With SOGGA11, we obtain for RuAl3 [Pm-3n, #223] an electronic density of states near the Fermi level (within about 0.2 eV) of 0.363 states/eV per atom.
With MS-B86bl, we obtain for TiSeTe [P63mc, #186] an electronic density of states near the Fermi level (within about 0.2 eV) of 0.386 states/eV per atom.
With MS2, we obtain for TiIn [P21/m] an electronic density of states near the Fermi level (within about 0.2 eV) of 1.005 states/eV per atom.
With GGA-PBEsol, we obtain for InGaAl2N3As [Pm, #6] an electronic density of states near the Fermi level (within about 0.2 eV) of 0.126 states/eV per atom.
With MS-PBEl, we obtain for Mo3Ag [P2/m, #10] an electronic density of states near the Fermi level (within about 0.2 eV) of 0.744 states/eV per atom and an average vF of 3.940 10⁵ m/s.
With HSE, we obtain for ZrPtGe [P-62m, #189] an electronic density of states near the Fermi level (within about 0.2 eV) of 0.302 states/eV per atom.
Calculations on Au2Cu2SnSb [I4mm, #107] (-2% (001) biaxial strain) with GGA-PBEsol yield an electronic density of states near the Fermi level (within about 0.2 eV) of 0.326 states/eV per atom, an elastic strain energy of 3.691 meV atom⁻¹ and a mean in-plane normal stress in the tension-positive convention of -1.866 GPa.
Calculations on NbCo2Cu [Fm-3m] (-0.75% biaxial strain in the (001) plane) with r²SCAN yield an electronic density of states near the Fermi level (within about 0.2 eV) of 0.331 states/eV per atom, an average vF of 3.441 10⁵ m/s, an elastic strain energy of 0.422 meV atom⁻¹ and a mean in-plane normal stress in the tension-positive convention of -0.717 GPa.
Calculations on Sc3PTe2 [I4/mmm] with GGA-PBEsol yield an electronic density of states near the Fermi level (within about 0.2 eV) of 0.433 states/eV per atom, a Hill shear modulus of 41.97 GPa, an E_Hill of 105.2 GPa, a C11 of 135.6 GPa, a C12 of 63.35 GPa and a C13 of 39.72 GPa.
Calculations on Y2Pt3Zn [R-3m, #166] with r²SCAN yield an electronic density of states near the Fermi level (within about 0.2 eV) of 0.456 states/eV per atom, an orientationally averaged unscreened plasma frequency of 4.197 eV, an unscreened plasma energy in the basal plane of 3.478 eV, a bare c-axis plasma frequency ωp,c of 5.353 eV, a ρ0λ averaged over transport directions of 15.40 10⁻¹⁶ Ω m² and an in-plane ρ0 × λ (⊥ c) of 21.24 10⁻¹⁶ Ω m².
Calculations on Hf3NbCN3 [Amm2, #38] with r2SCAN+D3(BJ)-ATM yield an electronic density of states near the Fermi level (within about 0.2 eV) of 0.302 states/eV per atom.
With rVV10, we obtain for Hf3S2Se3Te [P3m1, #156] (-1.6% (0001) biaxial strain) an electronic density of states near the Fermi level (within about 0.2 eV) of 0.196 states/eV per atom, an elastic strain energy of 4.631 meV atom⁻¹ and a mean in-plane normal stress in the tension-positive convention of -1.853 GPa.
With mBEEF, we obtain for CuPdP [P4/nmm, #129] an electronic density of states near the Fermi level (within about 0.2 eV) of 0.517 states/eV per atom.
With GGA-PBEsol, we obtain for HfSe [P63/mmc, #194] an electronic density of states near the Fermi level (within about 0.2 eV) of 0.273 states/eV per atom, an average vF of 5.109 10⁵ m/s, an orientationally averaged unscreened plasma frequency of 3.532 eV, an unscreened plasma energy in the basal plane of 3.488 eV, a bare c-axis plasma frequency ωp,c of 3.619 eV and a ρ0λ averaged over transport directions of 24.92 10⁻¹⁶ Ω m².
Calculations on CdAu5Al [P4/mmm, #123] with OFR2 yield an electronic density of states near the Fermi level (within about 0.2 eV) of 0.293 states/eV per atom.
With SCAN, we obtain for HfAuAgZn [F-43m, #216] an electronic density of states near the Fermi level (within about 0.2 eV) of 0.326 states/eV per atom and an average vF of 6.608 10⁵ m/s.
With HSE06+D3(BJ), we obtain for NbWSSe3 [P3m1, #156] (+0.8% (0001) biaxial strain) an electronic density of states near the Fermi level (within about 0.2 eV) of 0.383 states/eV per atom, an elastic strain energy of 1.734 meV atom⁻¹ and a mean in-plane normal stress in the tension-positive convention of 1.983 GPa.
Calculations on PtNi2Si4 [R-3m] (at 3 GPa) with GGA-PBEsol yield an electronic density of states near the Fermi level (within about 0.2 eV) of 0.267 states/eV per atom.
Calculations on Ru3Rh2Al5 [P2/m] with BEEF-vdW yield an electronic density of states near the Fermi level (within about 0.2 eV) of 0.566 states/eV per atom.
Calculations on Z-phase TaCrN with LDA yield an electronic density of states near the Fermi level (within about 0.2 eV) of 0.361 states/eV per atom.
With GGA-PBEsol, we obtain for Cu2ZnSnS4 [P-42m, #111] an electronic density of states near the Fermi level (within about 0.2 eV) of 0.075 states/eV per atom.
With OFR2, we obtain for PtNiGe2Si2 [R-3m, #166] an electronic density of states near the Fermi level (within about 0.2 eV) of 0.339 states/eV per atom.
Calculations on Fe3Ir4Ga [P4/mmm, #123] with r²SCAN yield an electronic density of states near the Fermi level (within about 0.2 eV) of 0.488 states/eV per atom, a spin polarization near the Fermi level of -69.24 % and a highest spin moment of any atom of 3.416 μB.
Calculations on CaLi2InS4 [I-42m, #121] with r2SCAN+D3(BJ) yield an electronic density of states near the Fermi level (within about 0.2 eV) of 0.821 states/eV per atom.
Calculations on Ba2Au4ZnGaIn2 [C222, #21] (biaxially strained by +2% in the (001) plane, cell otherwise fixed) with r²SCAN yield an electronic density of states near the Fermi level (within about 0.2 eV) of 0.537 states/eV per atom, an elastic strain energy of 7.801 meV atom⁻¹ and a mean in-plane normal stress in the tension-positive convention of 2.328 GPa.
Calculations on Ag3Al [Pmm2, #25] with r²SCAN (remark: doubtful: the k-mesh, or the interpolation on it, may be too coarse) yield an electronic density of states near the Fermi level (within about 0.2 eV) of 0.278 states/eV per atom.
Calculations on δ-WN [P-6m2, #187] (applied [1-100]–[11-20] shear of +3.6%) with rMS-RPBEl yield an electronic density of states near the Fermi level (within about 0.2 eV) of 0.507 states/eV per atom, an average vF of 7.210 10⁵ m/s, an elastic strain energy of 10.14 meV atom⁻¹ and a shear stress τ of 8.595 GPa.
With r²SCAN, we obtain for cubic BaMoO3 (biaxially strained by +3.6% in the (001) plane, cell otherwise fixed) an electronic density of states near the Fermi level (within about 0.2 eV) of 0.438 states/eV per atom, an elastic strain energy of 42.02 meV atom⁻¹ and a mean in-plane normal stress in the tension-positive convention of 13.06 GPa.
With r²SCAN, we obtain for Mo3Cr5 [P4/mmm, #123] (remark: doubtful) an electronic density of states near the Fermi level (within about 0.2 eV) of 0.590 states/eV per atom.
With HSE, we obtain for HfNi6Ge [P-6m2, #187] an electronic density of states near the Fermi level (within about 0.2 eV) of 0.277 states/eV per atom.
With SCAN+rVV10, we obtain for TiPd2 [Immm] an electronic density of states near the Fermi level (within about 0.2 eV) of 0.476 states/eV per atom and an average vF of 4.148 10⁵ m/s.
With r²SCAN, we obtain for TaPt [Pmma] (-2% uniaxial strain along [001]) an electronic density of states near the Fermi level (within about 0.2 eV) of 0.770 states/eV per atom, an average vF of 4.077 10⁵ m/s, an elastic strain energy of 7.326 meV atom⁻¹ and a tension-positive uniaxial stress of -7.528 GPa.